DFT results

compound	case	method	remark	total electron-impact ionization cross section at 70 eV [Å²]	total electron-impact ionization cross section at 100 eV [Å²]	total electron-impact ionization cross section at 200 eV [Å²]	total electron-impact ionization cross section at 500 eV [Å²]	total electron-impact ionization cross section at 1000 eV [Å²]
gaseous SiClI2	name: chlorodiiodosilyl radical	binary-encounter-Bethe (BEB) theory on Hartree-Fock orbitals with an ωB97M-V threshold	not checked against measurements	15.9	14.7	10.7	5.91	3.49
gaseous TeCl(NMe2)	name: chloro(dimethylamido)tellurium	binary-encounter-Bethe (BEB) theory on Hartree-Fock orbitals with an ωB97M-V threshold	not checked against measurements	15.5	14.8	11.4	6.53	3.92
gaseous CrOF	name: fluorooxochromium	binary-encounter-Bethe (BEB) theory on Hartree-Fock orbitals with an ωB97M-V threshold	not checked against measurements; its ionization threshold is unsure; Hartree-Fock's electronic state may differ from DFT's	4.88	5.21	4.81	3.22	2.07
gaseous MoSCl3	name: trichlorosulfidomolybdenum	binary-encounter-Bethe (BEB) theory on Hartree-Fock orbitals with an ωB97M-V threshold	not checked against measurements; Hartree-Fock's electronic state may differ from DFT's	15.9	15.4	12.1	7.00	4.22
gaseous AsS2	name: arsenic disulfide	binary-encounter-Bethe (BEB) theory on Hartree-Fock orbitals with an ωB97M-V threshold	not checked against measurements; its ionization threshold is unsure	10.6	9.83	7.24	4.00	2.37
gaseous iBu	name: isobutyl radical	binary-encounter-Bethe (BEB) theory on Hartree-Fock orbitals with an ωB97M-V threshold	not checked against measurements	10.8	10.5	8.32	4.85	2.93
gaseous P(NCO)3	name: tris(isocyanato)phosphine	binary-encounter-Bethe (BEB) theory on Hartree-Fock orbitals with an ωB97M-V threshold	not checked against measurements	13.6	14.0	12.0	7.45	4.63
gaseous C6H5Br	name: bromobenzene	binary-encounter-Bethe (BEB) theory on Hartree-Fock orbitals with an ωB97M-V threshold	not checked against measurements	15.9	15.4	12.0	6.99	4.22
gaseous InMe2(OtBu)	name: (tert-butoxo)dimethylindium	binary-encounter-Bethe (BEB) theory on Hartree-Fock orbitals with an ωB97M-V threshold	not checked against measurements	21.9	21.6	17.5	10.5	6.43
gaseous ZnH(iPr)	name: hydrido(isopropyl)zinc	binary-encounter-Bethe (BEB) theory on Hartree-Fock orbitals with an ωB97M-V threshold	not checked against measurements	11.5	11.2	9.15	5.63	3.53
gaseous PdO	name: palladium monoxide	binary-encounter-Bethe (BEB) theory on Hartree-Fock orbitals with an ωB97M-V threshold	not checked against measurements; Hartree-Fock's electronic state may differ from DFT's	6.88	6.98	6.01	3.80	2.38
gaseous SeCl(OiPr)	name: chloro(isopropoxo)selenium	binary-encounter-Bethe (BEB) theory on Hartree-Fock orbitals with an ωB97M-V threshold	not checked against measurements	15.8	15.5	12.2	7.16	4.33
gaseous GeMeBr2	name: dibromo(methyl)germanium	binary-encounter-Bethe (BEB) theory on Hartree-Fock orbitals with an ωB97M-V threshold	not checked against measurements	14.0	13.1	9.82	5.50	3.27
gaseous SbBr2	name: antimony dibromide	binary-encounter-Bethe (BEB) theory on Hartree-Fock orbitals with an ωB97M-V threshold	not checked against measurements	12.3	11.3	8.30	4.57	2.70
gaseous PI	name: phosphorus monoiodide	binary-encounter-Bethe (BEB) theory on Hartree-Fock orbitals with an ωB97M-V threshold	not checked against measurements	8.96	8.13	5.83	3.17	1.86
gaseous GeCl2(OtBu)	name: (tert-butoxo)dichlorogermanium	binary-encounter-Bethe (BEB) theory on Hartree-Fock orbitals with an ωB97M-V threshold	not checked against measurements	20.1	19.7	15.6	9.16	5.54
gaseous SiF2(OtBu)	name: (tert-butoxo)difluorosilicon	binary-encounter-Bethe (BEB) theory on Hartree-Fock orbitals with an ωB97M-V threshold	not checked against measurements	14.9	15.1	12.7	7.79	4.81
gaseous ZnEt2(NH3)	name: amminediethylzinc	binary-encounter-Bethe (BEB) theory on Hartree-Fock orbitals with an ωB97M-V threshold	not checked against measurements	17.7	17.3	14.0	8.51	5.27
gaseous NHBr2	name: dibromoamine	binary-encounter-Bethe (BEB) theory on Hartree-Fock orbitals with an ωB97M-V threshold	not checked against measurements	9.88	9.40	7.22	4.12	2.47
gaseous Zn(allyl)Me	name: (allyl)(methyl)zinc	binary-encounter-Bethe (BEB) theory on Hartree-Fock orbitals with an ωB97M-V threshold	not checked against measurements	13.4	13.1	10.6	6.49	4.05
gaseous CoI(CO)	name: carbonyliodocobalt	binary-encounter-Bethe (BEB) theory on Hartree-Fock orbitals with an ωB97M-V threshold	not checked against measurements; its ionization threshold is unsure; Hartree-Fock's electronic state may differ from DFT's	10.3	9.97	8.06	4.93	3.07
gaseous FeMe2	name: dimethyliron	binary-encounter-Bethe (BEB) theory on Hartree-Fock orbitals with an ωB97M-V threshold	not checked against measurements; Hartree-Fock's electronic state may differ from DFT's	9.70	9.45	7.64	4.64	2.87
gaseous SnMe3(OMe)	name: methoxotrimethyltin	binary-encounter-Bethe (BEB) theory on Hartree-Fock orbitals with an ωB97M-V threshold	not checked against measurements	16.9	16.4	13.0	7.56	4.57
gaseous ZrCl3	name: zirconium trichloride	binary-encounter-Bethe (BEB) theory on Hartree-Fock orbitals with an ωB97M-V threshold	not checked against measurements; Hartree-Fock's electronic state may differ from DFT's	13.1	12.6	9.81	5.66	3.41